DFT (r2SCAN) run on amorphous InGaZnO4 (cooled at 270 K/ps), O atom (bonded to 1 In, 1 Ga and 1 Zn; 3.43 Å from the defect) at an O vacancy holding one H (charge -1; as H on metal; the missing O was bonded to 1 In, 1 Ga and 2 Zn; nearest metals Ga at 1.9 Å, Zn at 2.1 Å, In at 2.3 Å, Ga at 2.4 Å and Zn at 2.5 Å) (remark: such values missed their lab check; a learned potential made the glass; metals trap two of the electrons, and in HSE06 such forms are almost never as stable as charge +1) finished: quadrupole coupling C_Q of ¹⁷O = 5.22 MHz, field-gradient asymmetry η = 0.41
r2SCAN + a Boltzmann size-effect model run on yttrium palladium silicide (YPd2Si2) [I4/mmm, #139], (100) top surface, current along [010], single crystal with fully diffuse surfaces (remark: not checked against measurements; its bulk resistivity comes from a calculation that missed its lab check) finished: thin-film resistivity at 295 K (5 nm thick) = 34.9 μΩ cm, thin-film resistivity at 295 K (10 nm thick) = 27.7 μΩ cm, thin-film resistivity at 295 K (20 nm thick) = 24.0 μΩ cm
ωB97M-V//ωB97X-D3(BJ) run on gas-phase ligand-exchange reaction AlH(CH3)2 + Al(C2H5)3 → Al(C2H5)(CH3)2 + AlH(C2H5)2 (remark: not checked against measurements; no saddle was found, and the real rate may be far lower) finished: log10 of an upper bound on the reaction probability per collision (100 °C, high-pressure limit) = -0.1, log10 of an upper bound on the reaction probability per collision (200 °C, high-pressure limit) = -0.1, log10 of an upper bound on the reaction probability per collision (300 °C, high-pressure limit) = -0.1, log10 of an upper bound on the reaction probability per collision (400 °C, high-pressure limit) = -0.1
DFT (r2SCAN) run on N_O in amorphous In-Ga-Zn-O (In:Ga:Zn = 3:1:2), charge +1, as N bonded to an O, with O bonded to Zn at 2.00 Å, In at 2.13 Å, In at 2.46 Å, and N bonded to Zn at 1.94 Å, Zn at 1.95 Å, In at 2.13 Å (remark: a learned potential made the glass) finished: O-N bond length = 1.562 Å, highest harmonic wavenumber of the defect's atoms, with the host held = 746 cm-1, Bader charge of that O = -0.92 e, Bader charge of that N = -0.88 e
r2SCAN+rVV10//rev-vdW-DF2 run on NH3 on Rh(111) with 7.9 preadsorbed NH per nm², 1.01 nm² cell (remark: the same calculation in rev-vdW-DF2 missed its lab check on clean surfaces; the slab's lower magnetic state isn't used) finished: adsorption energy (negative if bound) = -0.37 eV
PBE0-D3(BJ)/SMD//B3LYP-D4 run on the aqueous reaction SiF3(CH3) + H2O2 → SiF3(OCH3) + H2O, undissociated molecules at 1 mol/L in pure water, no explicit solvent (remark: checked against only a few measurements) finished: Gibbs energy of reaction at 25 °C = -300.3 kJ/mol
LAK on r2SCAN geometries run on amorphous In-Ga-Zn oxide (In:Ga:Zn = 3:1:1), In atom (bonded to 6 O; to 5 O without the defect; 3.31 Å from the defect) at an O vacancy (charge +2; the missing O was bonded to 3 In and 1 Ga; nearest metals Ga at 2.1 Å, In at 2.5 Å, In at 2.5 Å, In at 2.7 Å and In at 3.3 Å) (remark: such values missed their lab check, which had only other elements; a learned potential made the glass) finished: quadrupole coupling C_Q of ¹¹⁵In = 256 MHz
ωB97M-V/SMD//B3LYP-D4 run on first intermediate in the aqueous cleavage of the Si-O bond of Si(OH)2F-OSiH3 (a cluster model of SiO2) by two HF, 3 further explicit waters, etchant at 1 mol/L, its parts already together, associative path; at this point: adduct finished: Si-O Wiberg bond order (bond to the leaving group) = 0.70, intrinsic atomic orbital charge on the central Si = 1.98 e, intrinsic atomic orbital charge on the leaving O = -1.03 e
ωB97M-V//ωB97X-D3(BJ) run on gas-phase dissociative electron attachment e⁻ + HfF(NMe2) → HfF + NMe2⁻ (remark: not checked against measurements) finished: thermochemical threshold energy at 0 K = 3.36 eV
r2SCAN+rVV10 run on t-ZrO2 (001) slab in vacuum (P42/nmc, 12 cation layers), indexed on a 3.6 × 3.6 × 5.2 Å cell, bare (remark: not checked against measurements) finished: effective coordination number in cation layer 1 (counted from the surface, mean of both faces) = 4.6, effective coordination number in cation layer 2 (counted from the surface, mean of both faces) = 5.8, effective coordination number in cation layer 3 (counted from the surface, mean of both faces) = 6.3, effective coordination number in cation layer 4 (counted from the surface, mean of both faces) = 6.5, effective coordination number in cation layer 5 (counted from the surface, mean of both faces) = 6.6, effective coordination number in cation layer 6 (counted from the surface, mean of both faces) = 6.6
binary-encounter-Bethe (BEB) theory on Hartree-Fock orbitals with an ωB97M-V threshold run on gaseous ZrCl3(acac), name: (acetylacetonato)trichlorozirconium (remark: not checked against measurements; Hartree-Fock's electronic state may differ from DFT's) finished: peak total electron-impact ionization cross section = 25.4 Å², electron energy at the peak of the ionization cross section = 79 eV
r2SCAN + SOC + Boltzmann transport with a constant mean free path run on cubic Laves phase Al2Lu, r2SCAN structure (remark: the same calculation in r2SCAN missed its lab check) finished: apparent carrier density from the size of the mean Hall coefficient at 295 K = 2.12 ×10²² cm⁻³, Hall mobility at 295 K per nm of mean free path = 2.06 cm²/(V s)
RPBE//rev-vdW-DF2 run on RhSi [Pnma], (110) surface, outer planes as cut: Rh2/Si/Si/Rh2 at depths of 0.0/0.5/0.9/1.4 Å, axes: 5.6 × 3.1 × 6.4 Å (remark: not checked against measurements) finished: surface energy (at mid-range chemical potentials) = 1.82 J/m²
rev-vdW-DF2//r2SCAN+rVV10 run on YF3(010), reaction Y* + F* + HCOOH(g) → Y(HCOO)* + HF(g) at a top Y atom (originally bonded to 8 F), 1.66 nm² cell (remark: not checked against measurements) finished: reaction energy of the ligand's uptake = -0.03 eV
DFT (r2SCAN) run on amorphous In-Ga-Zn-O (In:Ga:Zn = 2:1:1), In atom (bonded to 5 O at 2.07 to 2.26 Å), defect-free, quenched sample 3 (remark: such values missed their lab check, which had only other elements; a learned potential made the glass) finished: quadrupole coupling C_Q of ¹¹⁵In = -71 MHz, field-gradient asymmetry η = 0.38
DD-r2SCAN run on zincblende SiGe [F-43m, #216], Se at the Si position, an ordered alloy, net spin 1 μB at charge +1 and 0 μB at charge 0 finished: transition level above valence band (+1/0) = 0.74 eV, transition level below conduction band (+1/0) = 0.35 eV
r2SCAN-D4//ωB97X-D3(BJ) run on gaseous dmamp, name: 1-dimethylamino-2-methyl-2-propoxyl radical (remark: this method's mean absolute error is over its lab check's limit) finished: adiabatic electron affinity = 1.68 eV
transition-state theory on rev-vdW-DF2//r2SCAN+rVV10 run on bare C54-TiSi2(001), reaction Hf(NMe2)4 → C8H23HfN4* + H* (by C-H scission; Hf(NMe2)4 = tetrakis(dimethylamido)hafnium) at a full inhibitor layer of 3-hexyne (bound by hexyne → C6H9* + H*; 2.6 per nm²), 1.57 nm² cell, gas at 10 Pa (remark: not checked against measurements; the slab has a lower form; with estimated vibrations) finished: Arrhenius activation energy of the reaction from the adsorbed state (250 °C) = 1.57 eV, log10 of the rate constant of the reaction from the adsorbed state in s⁻¹ (250 °C) = -7.0, log10 of the reaction probability per collision (250 °C) = -22.0
binary-encounter-Bethe (BEB) theory on Hartree-Fock orbitals with an ωB97M-V threshold run on gaseous GeH3Cl, name: chlorogermane (remark: not checked against measurements) finished: total electron-impact ionization cross section at 100 eV = 7.34 Å², total electron-impact ionization cross section at 200 eV = 5.50 Å², total electron-impact ionization cross section at 500 eV = 3.08 Å², total electron-impact ionization cross section at 1000 eV = 1.83 Å²
harmonic transition-state theory on RPBE//rev-vdW-DF2 run on the reaction HCOOH* → CHOH* + O* on Ru(0001) precovered with 9.8 CO per nm², 1.02 nm² cell finished: log10 of the forward rate constant in s⁻¹ (200 °C) = -7.9, log10 of the forward rate constant in s⁻¹ (300 °C) = -4.5, log10 of the forward rate constant in s⁻¹ (400 °C) = -2.1, log10 of the backward rate constant in s⁻¹ (300 °C, per site at unit coverages) = 0.9
transition-state theory on optB88-vdW//r2SCAN+rVV10 run on clean (110) surface of tungsten, reaction HfI4 → HfI3* + I*, 1.13 nm² cell, gas at 10 Pa (remark: r2SCAN+rVV10 missed its lab check on sticking probabilities; other bonds change too) finished: log10 of the reverse rate constant in s⁻¹ (250 °C) = 10.3
ωB97M-V//ωB97X-D3(BJ) run on gas-phase Cl-loss channel [FeCl(CO)2]⁺ → [Fe(CO)2]⁺ + Cl (remark: not checked against measurements) finished: dissociation energy at 0 K = 2.86 eV
optB88-vdW//rev-vdW-DF2 run on reaction 3 MoCl4(g) + 1/2 Si2Cl6(g) + 15/2 H2(g) → Mo3Si(s) + 15 HCl(g) (remark: this method missed its lab check, putting depositions too far uphill) finished: electronic reaction energy = 3.66 eV, reaction free energy with each gas at 1 bar (200 °C) = 1.24 eV, reaction free energy with each gas at 1 bar (300 °C) = 0.72 eV, reaction free energy with each gas at 1 bar (400 °C) = 0.22 eV
r2SCAN+rVV10 run on Os/Os(0001), single adatom (remark: this method missed its lab check on barriers) finished: hopping diffusion barrier in the easiest direction = 0.758 eV
DFT (r2SCAN) run on amorphous In-Ga-Zn-O (In:Ga:Zn = 1:2:1), Ga atom (bonded to 5 O at 1.84 to 2.06 Å), defect-free, quenched sample 2 (remark: such values missed their lab check; a learned potential made the glass; the sign means little, as η is near 1) finished: quadrupole coupling C_Q of ⁷¹Ga = -13.2 MHz, field-gradient asymmetry η = 0.93
hybrid DFT (HSE06) run on zinc telluride (ZnTe) [F-43m, #216], migration of the H interstitial, path: the lowest for long-range travel, charge +1 (remark: a rival form or path lies close; not checked against measurements) finished: migration volume (positive if pressure raises the barrier) = -8.2 Å³, slope of the migration barrier with tensile biaxial strain in the (001) plane (minimum over orientations) = 8 meV/%, slope of the migration barrier with tensile biaxial strain in the (001) plane (maximum over orientations) = 51 meV/%, slope of the migration barrier with tensile strain under uniaxial stress along [110] (minimum over orientations) = 4 meV/%, slope of the migration barrier with tensile strain under uniaxial stress along [110] (maximum over orientations) = 47 meV/%
HSE06 ΔSCF on r2SCAN+rVV10 geometries run on (-111)-oriented monoclinic HfO2 after surface hydroxylation (2.3 × 10¹⁴ terminal and 2.3 × 10¹⁴ bridging OH groups/cm²), surface Hf atom (bonded to 6 O, and to Br of the adsorbate; 1.8 Å below the adsorbate-free surface's top heavy atom; one of 3 alike) beside reacted HfBr4 (split into Br3Hf (on Hf and O) and Br (on Hf)), coverage 0.76 per nm² (remark: its lab check passed, but had no case like this; its calibration, in a metal, may not carry over; other products may be lower; less sure for a transition metal in a compound) finished: core-level Hf 4f7/2 binding energy (from the vacuum level of the adsorbate-free surface, calibrated to one measured line) = 21.46 eV
harmonic transition-state theory on RPBE//rev-vdW-DF2 run on reaction Ir(hfac)(CO)2* → Ir(hfac)(CO)* + CO* on Ir(211), hfac: hexafluoroacetylacetonate finished: log10 of the forward rate constant in s⁻¹ (200 °C) = 12.9, log10 of the forward rate constant in s⁻¹ (300 °C) = 12.9, log10 of the forward rate constant in s⁻¹ (400 °C) = 12.9, log10 of the backward rate constant in s⁻¹ (300 °C, per site at unit coverages) = 5.9, log10 of the reaction probability per collision from the gas (300 °C) = 0.0
ωB97M-V/SMD//B3LYP-D4 run on aqueous Si-O scission with the H3PO4/H3O⁺ pair as the etchant (Si(OH)3-OSi(OH)3 cluster for SiO2), 3 further explicit waters, etchant at 1 mol/L, its parts already together, an alternative to the lowest path found, associative path (remark: this method missed its lab check) finished: Gibbs energy barrier at 25 °C (largest rise from the reactants or any minimum reached first) = 68.4 kJ/mol
hybrid DFT (HSE06) run on monoclinic (P21/c) ZrO2 with Al on 6.25% and Gd on 6.25% of cation sites and compensating vacancies on 3.12% of O sites, stress-free, one quasi-random Zr28Al2Gd2O62 cell (remark: not checked against measurements) finished: shortest edge of the pseudocubic cell = 5.164 Å, middle edge of the pseudocubic cell = 5.166 Å, longest edge of the pseudocubic cell = 5.359 Å
transition-state theory on HSE06-D3(BJ)//r2SCAN+rVV10 run on hydroxylated rutile SnO2(110), with 4.7 terminal OH and 4.7 bridging OH per nm², reaction O-H* + SiMe3(NMe2) → O-SiMe3* + HNMe2 (SiMe3(NMe2) = (dimethylamino)trimethylsilane), 1.29 nm² cell, gas at 10 Pa (remark: r2SCAN+rVV10 missed its lab check on sticking probabilities; a lower path may exist; a lower, reacted state exists; sensitive to the slab's thickness) finished: Arrhenius activation energy of the reaction from the adsorbed state (250 °C) = 0.81 eV, log10 of the rate constant of the reaction from the adsorbed state in s⁻¹ (250 °C) = 3.5, log10 of the reverse rate constant in s⁻¹ (250 °C) = 2.0, log10 of the reaction probability per collision (250 °C) = -7.2
scalar-relativistic ωB97M-V run on isolated N⁰–Pb⁰ atom pair, lowest electronic state found, relative to the separate atoms (remark: not checked against measurements; lacks spin-orbit coupling, which matters here) finished: interaction energy (0.8 Å apart) = 183.4 eV, interaction energy (0.9 Å apart) = 113.7 eV, interaction energy (1 Å apart) = 70.98 eV, interaction energy (1.1 Å apart) = 43.82 eV, interaction energy (1.2 Å apart) = 26.29 eV, interaction energy (1.3 Å apart) = 14.98 eV